{"formula": "HfCp2Me2 adsorbed on amorphous HfO2 with 6.7 OH per nm²", "case": "coverage 0.84 per nm², intact", "xc": "RPBE-D3//r²SCAN+rVV10", "remark": "not checked against measurements; one small patch, and a learned potential made the glass", "adsorption energy E_ads (negative = exothermic) [eV]": -1.25}
{"formula": "Pt2Si", "sg": "I4/mmm", "case": "substitutional C (C_Si) in the off-centre configuration", "xc": "PBEsol + defect scattering theory", "remark": "not checked against measurements; may not be converged with the cell's size; spin-orbit coupling would change it", "direction-averaged residual resistivity per atomic percent in the dilute limit [μΩ cm per at.%]": 6.08}
{"formula": "diamond cubic Si", "sg": "Fd-3m", "case": "As on Si's site next to Zn on Si's site, charge 0, spin 1/2, about Cs symmetry, nucleus: Si with 3 Si at 2.33 to 2.36 Å and 1 Zn at 2.41 Å, with the most spin, mean of 2 alike", "xc": "HSE06", "remark": "the isotropic part lacks core polarization", "²⁹Si Fermi contact term [MHz]": -70.2, "axial component b of the ²⁹Si hyperfine tensor (A∥ = a + 2b) [MHz]": -23.8}
{"formula": "freestanding Hf0.5Zr0.5O2 membrane with (112) faces and 8 cation layers, derived from the tetragonal P42/nmc polymorph", "case": "indexed on a 3.6 × 3.6 × 5.2 Å cell, Hf and Zr in alternate planes, with 3 × (O replaced by NH) on each face per 37 Å² cell", "xc": "r²SCAN+rVV10", "remark": "not checked against measurements", "mean nearest-neighbor cation–anion distance in cation layer 1 from the surface (two-face average) [Å]": 2.138, "mean nearest-neighbor cation–anion distance in cation layer 2 from the surface (two-face average) [Å]": 2.141, "mean nearest-neighbor cation–anion distance in cation layer 3 from the surface (two-face average) [Å]": 2.167, "mean nearest-neighbor cation–anion distance in cation layer 4 from the surface (two-face average) [Å]": 2.144}
{"formula": "amorphous indium gallium zinc oxide with an atomic ratio of In:Ga:Zn = 5:1:6", "case": "In atom (neighbours O at 2.14, 2.14, 2.16, 2.25 and 2.31 Å; nearest metal In at 3.29 Å; 4.64 Å from the defect) at an O vacancy (charge +1; the missing O was bonded to 1 In, 1 Ga and 2 Zn; nearest metals Ga at 1.6 Å, In at 2.1 Å, Zn at 2.2 Å, Zn at 2.9 Å and Zn at 2.9 Å)", "xc": "HSE06 on r²SCAN geometries", "remark": "a learned potential made the glass; it may ionize in a larger cell; this form is never the stable one in HSE06", "s-orbital spin population in the atom's PAW sphere [electrons]": 0.001, "l = 1 projected spin population in the atom's PAW augmentation sphere [electrons]": 0.000, "on-site d spin population (PAW sphere) [electrons]": 0.000}
{"formula": "4H-SiC", "case": "H(i)–O(i) center, in its lowest form at each charge", "xc": "HSE06", "remark": "not checked against measurements", "relaxation volume (charge state +1, electron reservoir at the VBM) [Å³]": 11.2, "relaxation volume ΔV_rel of the +1 charge state, Fermi energy at the conduction band edge [Å³]": 11.6, "∂E^f/∂ε_biax, (001) plane, tensile ε > 0, q = +1, EF = VBM [meV/%]": -360, "strain derivative of the defect formation energy for uniaxial stress along [100] (tensile strain positive), charge state +1, EF at the VBM, minimum over defect orientations [meV/%]": -186, "upper limit over orientations of the formation energy vs. tensile strain slope, uniaxial stress along [100], charge +1, Fermi energy at the valence band edge [meV/%]": -56}
{"formula": "Ti in place of one Ni atom in the top plane of the ferromagnetic Ni(100) surface", "xc": "BEEF-vdW on rescaled rev-vdW-DF2 geometries", "remark": "the same calculation in rev-vdW-DF2 missed its lab check on pure metals", "incorporation energy of Ti in place of Ni with respect to crystalline Ti and ferromagnetic crystalline Ni [eV]": -1.33, "segregation energy relative to the equivalent site 5.2 Å below the surface (negative if this site is favored) [eV]": 0.13}
{"formula": "nitrogen substituting for oxygen in amorphous indium gallium zinc oxide (In:Ga:Zn = 2:1:1)", "case": "at an O site originally bonded to Zn at 1.94 Å, In at 2.12 Å, In at 2.14 Å, In at 2.19 Å", "xc": "HSE06", "remark": "a learned potential made the glass; not checked against measurements, and a related check on crystals missed; a single hole may be bound too weakly; one site in one model", "correlation energy U [eV]": -0.62}
{"formula": "OH/H-terminated Ge(100)-(2×1) (one of each per dimer, all OH on the same side of the dimer row)", "case": "band of the Ge-O stretch of OH bonded to Ge and Hf (one mode per cell) at the reacting site after the step O-H* + HfCl4 → O-HfCl3* + HCl, 1.3 nm² cell", "xc": "r²SCAN+rVV10", "remark": "not checked against measurements; this method's intensities are noisy on Si and Ge, and weak ones by twofold or more; the product may have lower forms", "infrared band strength per cell for out-of-plane polarisation [km/mol]": 16}
{"formula": "bare W(110) versus amorphous SiO2 with 4.1 OH per nm²", "case": "initial uptake of tetraisopropoxohafnium after the inhibitor acetic acid (100 Pa; a full layer wherever it stays), precursor at 10 Pa", "xc": "transition-state theory on optB88-vdW//r²SCAN+rVV10 (no better than guessing on published processes)", "remark": "r2SCAN+rVV10 missed its lab check on sticking probabilities; first steps on ideal surfaces, not a film's selectivity; one patch of a glass that a learned potential made; the slab has a lower form; this approach missed its lab check on selectivity; uptake on SiO2 is rough; uptake on W(110) is rough", "log10(R_W(110)/R_SiO2) for uptake at 150 °C": -49.2}
{"formula": "reaction Ru(Me-amd)2(CO)2* → Ru(CH3NC(CH3)NCH2)(Me-amd)(CO)2* + H* on Ru(0001)", "case": "Me-amd: N,N'-dimethylacetamidinate", "xc": "harmonic transition-state theory on rev-vdW-DF2", "remark": "this method missed its lab check on barriers", "log10 of the rate constant of the forward reaction in s⁻¹ at 200 °C": 8.1, "log10 of the rate constant of the forward reaction in s⁻¹ at 300 °C": 9.1, "log10 of the rate constant of the forward reaction in s⁻¹ at 400 °C": 9.8, "common logarithm of the rate constant of the back reaction in s⁻¹ per site, at 300 °C and unit coverages": -4.0, "log10 of the reactive sticking coefficient at 300 °C": 0.0}
{"formula": "GaF3(01-12) with one added GaF3 unit", "case": "reaction GaCl2* + F* → GaFCl2(g) at the added Ga atom (originally bonded to 6 F), 2.01 nm² cell", "xc": "ωB97M-V//r²SCAN+rVV10", "remark": "not checked against measurements", "desorption energy (E_des) of the etch product [eV]": 2.50}
{"formula": "amorphous indium gallium zinc oxide with an atomic ratio of In:Ga:Zn = 2:1:2", "case": "O atom (neighbours Ga at 1.94 Å (which has 3 O), In at 2.21 Å (6 O), In at 2.29 Å (6 O), In at 2.30 Å (6 O); 2.97 Å from the defect) at an O vacancy holding one H (charge +1; as H on metal; the missing O was bonded to 1 In and 2 Ga; nearest metals Ga at 2.1 Å, Ga at 2.4 Å, In at 2.7 Å, Zn at 3.2 Å and Zn at 3.2 Å)", "xc": "r²SCAN ΔSCF", "remark": "not checked against measurements; a learned potential made the glass; without the cell's charged background, about 0.2 eV higher per unit of positive charge", "ΔEB(O 1s) with respect to the pristine-film O average [eV]": 0.30}
{"formula": "clean Cu(111)", "case": "reaction HfCp(NMe2)3 → C11H22HfN3* + H* (by C-H scission; HfCp(NMe2)3 = (cyclopentadienyl)tris(dimethylamido)hafnium) at a full inhibitor layer of trichloro(propyl)silane (bound by Si(nPr)Cl3 → SiC3H7Cl2* + Cl*; 2.0 per nm²), less one molecule per cell,, 1.48 nm² cell", "xc": "r²SCAN+rVV10", "remark": "not checked against measurements; the inhibitors move aside, over an unknown barrier", "energy change of reaction from isolated reactants to adsorbed products [eV]": -0.92}
{"formula": "dissociation of adsorbed cyclo[CH2CH2CHCHCH] into adsorbed cyclopentadiene and H on the Si-terminated (111) surface of NiSi2", "xc": "r²SCAN+rVV10//rev-vdW-DF2", "remark": "not checked against measurements", "energy of reaction with all species adsorbed separately [eV]": 0.09}
{"formula": "TaSi2", "sg": "P6222", "case": "Ta(i) defect", "xc": "RPBE + transition-state theory with r²SCAN vibrations", "remark": "the same calculation in r2SCAN missed its lab check on diffusion in compounds; a lower path may exist", "log10 of the defect diffusion coefficient along the c axis in cm²/s at 300 °C": -8.2}